Calculated properties

scheelite-type KO4Tc [No. 88] by G₀W₀@r2SCAN (with r2SCAN's spin-orbit coupling added) -> minimum vertical band gap from one-shot GW with spin-orbit coupling 6.36 eV, smallest vertical gap minus band gap by single-shot GW including spin-orbit effects 0.00 eV
Hf4N3 [R3m] by r2SCAN, from the Fermi surface -> mean free-carrier plasma frequency ωpl 2.22 eV